Computed values

When the dysprosium cadmium carbide Dy₃CdC in Pm3̄m is calculated with r2SCAN+rVV10, the density of Dy d states at the Fermi level is 0.72 per eV per Dy atom.